DFT results

Crystal; Space group; Case; Functional; Remark; Result; observed
Cl6LaY; #174; -; PBE; -; formation energy per atom -2.37 eV atom⁻¹; -
AgGe2Na3S6; #1; -; AM05; doubtful: it includes the strain energy of another functional's geometry; formation energy per atom -0.61 eV atom⁻¹; -
Ge2Sb2Se2Te3; #8; -; r²SCAN; doubtful: it includes the strain energy of another functional's geometry; formation energy per atom -0.09 eV atom⁻¹; -
Co6Ge6Zr; #191; -; LDA; -; formation energy per atom -0.43 eV atom⁻¹; -
C3GePb4; #156; (11-20)-oriented surface, 7.9 Å film; PBE; -; specific surface energy 0.55 J/m2; -
rock salt indium(III) nitride; #225; (110)-oriented surface, 6.6 Å film; PBE+D4; -; calculated E_gap 0.00 eV; bulk InN (phase not stated): band gap = 0.7 eV (approximate, revised value)
As2Se3; P21/c; sheet, 2 layers; LDA; -; harmonic mean of the directional hole effective masses 0.363 m₀; -
GeSi5N8; I-4; B substituting for Si (site 2 of 2), 1 in 10; PBE; -; "cell parameter a 6.489 Å; unit-cell parameter c 6.518 Å; ⟨dNN⟩ (dopant site, 4-fold coordination) 1.634 Å; relative change in mean atomic volume -2.431 %"; -
As2CaCoNi; #119; (100)-oriented surface, 8.0 Å film; PBEsol; -; "⟨dNN⟩ 2.394 Å; distance between the top and bottom atomic planes of the slab 6.698 Å; minimum nearest-neighbour distance 2.228 Å"; -
BN; -; Se substituting for N in a sheet, 1 in 16; HSE06; doubtful; CBM depth below vacuum 2.11 eV; -
rhombohedral lanthanum oxide fluoride; -; (11-20)-oriented surface, 8.0 Å film; PBEsol; -; specific surface energy 0.86 J/m2; -
ordered Mo0.75W0.25Si2; #71; (010)-oriented surface, 3.9 Å film; r²SCAN; doubtful: it includes the strain energy of another functional's geometry; specific surface energy 2.45 J/m2; -